DFT results

1. TlNaFr2Cl6 [Fm-3m, no. 225], mercury replacing sodium (HgNa), 1 in 4: DFT-r2SCAN ΔE_sub 3.13 eV
2. PtFeRuV [Pmmm, no. 47], palladium replacing platinum (Pd_Pt), 1 in 8: r2SCAN+rVV10 (remark: doubtful: it includes the strain energy of another functional's geometry) ΔE_sub 0.69 eV
3. Al16Ir7Ti6 [Fm-3m, no. 225], vanadium replacing titanium, 1 in 6: PET-MAD-S 1.6 (machine-learned potential) ΔE_sub 0.80 eV
4. ordered Sc0.25In0.25Al0.5N [Pmm2, no. 25], zinc replacing aluminum (ZnAl) (site 1 of 2), 1 in 8: DFT-PBEsol ΔE_sub 3.75 eV